First-principles data

Task: estimate the BEEF-vdW result for CuAgLa2 [No. 31].
Answer: electronic DOS in a window of about ±0.2 eV centered on the Fermi energy 0.841 states/eV per atom

Task: estimate the DFT-r2SCAN result for a Hf_Zr center in PdPtZr6 [No. 200] (1 in 24).
Answer: unit-cell edge length a 5.455 angstrom, average bond length at the dopant site (14 nearest neighbors) 3.159 angstrom and relative variation of the volume per atom -0.180 %

Task: estimate the r²SCAN+SOC result for the (101) face of Au4PtSc5 [No. 123] (13.2 Å film).
Answer: electronic DOS in a window of about ±0.2 eV centered on the Fermi energy 0.610 states/eV per atom

Q: What does DFT-PBEsol give for the (100) face of CdMg2Se2Te [No. 36] (19.6 Å film)?
A: The γ_surf is 0.43 J/m^2.

Task: estimate the HISS result for the (010) face of InHgCuTe3 [No. 8] (6.7 Å film).
Answer: electron affinity (EA) 3.83 eV

Task: estimate the TASK result for HfZrSbAs [P-3m1].
Answer: electronic DOS in a window of about ±0.4 eV centered on the Fermi energy 0.270 states/eV per atom

Q: What does DFT-HSE06 give for the (101) face of Hg2SiTe4 [No. 121] (5.6 Å film)?
A: The E_vac − E_VBM is 5.78 eV.

Task: estimate the DFT-r2SCAN result for As substituting for S (site 1 of 3) in Mg3HgS4 [Pmn21] (1 in 16).
Answer: net magnetic moment of the simulation cell (spin only) 1 μB and largest atomic spin magnetic moment 0.406 μB

Q: What does SOGGA give for the (001) face of WSc [No. 129] (22.5 Å film)?
A: The work function Φ is 3.03 eV.

Q: What does r²SCAN+SOC give for an As_Bi center in Ti4C3Bi [No. 194] (25% As)?
A: The electronic DOS in a window of about ±0.4 eV centered on the Fermi energy is 0.429 states/eV per atom.

Q: What does DFT (LDA) give for the (010) face of Pd5Mo [No. 65] (11.6 Å film)?
A: The electronic DOS in a window of about ±0.2 eV centered on the Fermi energy is 0.947 states/eV per atom.

Task: estimate the DFT-r2SCAN result for a neutral V_Sb center (site 1 of 4) in AlIn6Sb7 [No. 119] (28-atom cell, from the pure elements).
Answer: E_f 2.27 eV